Formula & Symmetry & System & Method & Remark & Result \\
\hline
Ta5W3 & P4/mmm & - & optB88-vdW & - & density of electronic states g(E) within roughly 0.2 eV on either side of the Fermi level 0.886 states/eV per atom \\
Ta-Pt compound TaPt$_2$ & I4/mmm, No. 139 & (110) surface plane, t$_{film}$ = 11.9 Å & HSE03+SOC & - & density of electronic states g(E) within roughly 0.2 eV on either side of the Fermi level 0.418 states/eV per atom \\
Ca-La-Ni compound Ca$_2$LaNi & P4mm, No. 99 & (110) surface plane, t$_{film}$ = 10.0 Å & r²SCAN & - & density of electronic states g(E) within roughly 0.2 eV on either side of the Fermi level 0.964 states/eV per atom \\
Ti-Mo-Al compound TiMoAl$_2$ & Imm2, No. 44 & (100) surface plane, t$_{film}$ = 12.2 Å & r2SCAN+SOC & - & density of electronic states g(E) within roughly 0.2 eV on either side of the Fermi level 0.707 states/eV per atom \\
WMo9 & P4/mmm & (110) surface, 8.9 Å film & GGA-PBEsol & doubtful & density of electronic states g(E) within roughly 0.2 eV on either side of the Fermi level 0.959 states/eV per atom \\
Y-Nb-Ru compound YNb$_2$Ru$_3$ & P4/mmm, No. 123 & (110) surface plane, t$_{film}$ = 6.7 Å & GGA-PBEsol & - & density of electronic states g(E) within roughly 0.2 eV on either side of the Fermi level 0.869 states/eV per atom \\
ZrCl & P-3m1 & - & rVV10 & - & density of electronic states g(E) within roughly 0.2 eV on either side of the Fermi level 0.570 states/eV per atom; mean magnitude of the group velocity on the Fermi surface 2.381 10⁵ m/s \\
Mo-Co compound MoCo$_8$ & I4/mmm, No. 139 & (001) surface plane, t$_{film}$ = 3.5 Å & HSE & - & density of electronic states g(E) within roughly 0.2 eV on either side of the Fermi level 0.210 states/eV per atom; degree of spin polarisation around E$_F$ -46.29 %; maximum site-projected spin moment 2.195 μB \\
Sr2FeReO6 & I4/m & (100) surface, 5.5 Å film & GGA-PBEsol & - & density of electronic states g(E) within roughly 0.2 eV on either side of the Fermi level 0.295 states/eV per atom; degree of spin polarisation around E$_F$ -96.70 %; maximum site-projected spin moment 2.825 μB \\
Fe-Ir compound Fe$_2$Ir & C2/m, No. 12 & (110) surface plane, t$_{film}$ = 5.3 Å & r²SCAN & - & density of electronic states g(E) within roughly 0.2 eV on either side of the Fermi level 0.710 states/eV per atom; degree of spin polarisation around E$_F$ -44.98 %; maximum site-projected spin moment 3.285 μB \\
Ir-Pd compound Ir$_2$Pd$_3$ & R$\bar{3}$m, No. 166 & (10$\bar{1}$1) surface plane, t$_{film}$ = 9.4 Å & GGA-PBEsol & - & density of electronic states g(E) within roughly 0.2 eV on either side of the Fermi level 1.399 states/eV per atom \\
In-Au-Cu-Bi compound InAuCuBi & P3m1, No. 156 & - & r²SCAN & - & density of electronic states g(E) within roughly 0.2 eV on either side of the Fermi level 0.321 states/eV per atom; mean magnitude of the group velocity on the Fermi surface 10.61 10⁵ m/s \\
Pt-Pd-Ni compound PtPd$_3$Ni$_4$ & I4/mmm, No. 139 & (100) surface plane, t$_{film}$ = 7.5 Å & GGA-PBEsol & - & density of electronic states g(E) within roughly 0.2 eV on either side of the Fermi level 1.642 states/eV per atom; degree of spin polarisation around E$_F$ -67.25 %; maximum site-projected spin moment 0.847 μB \\
Fe-Co compound Fe$_2$Co$_3$ & - & (0001) film, slab thickness ca. 8 Å, Miller indices {111} in the underlying cubic lattice, Pd substitution at the outermost Co positions & optB88-vdW & - & density of electronic states g(E) within roughly 0.2 eV on either side of the Fermi level 0.838 states/eV per atom; degree of spin polarisation around E$_F$ -69.78 %; maximum site-projected spin moment 2.940 μB \\
Cr-Pd compound CrPd$_4$ & I4/m, No. 87 & (001) surface plane, t$_{film}$ = 5.8 Å & r2SCAN+rVV10 & not the ground state & density of electronic states g(E) within roughly 0.2 eV on either side of the Fermi level 1.164 states/eV per atom; degree of spin polarisation around E$_F$ 64.44 %; maximum site-projected spin moment 3.717 μB \\
Hf4InC2Sb & P-6m2 & - & HSEsol & - & density of electronic states g(E) within roughly 0.2 eV on either side of the Fermi level 0.295 states/eV per atom \\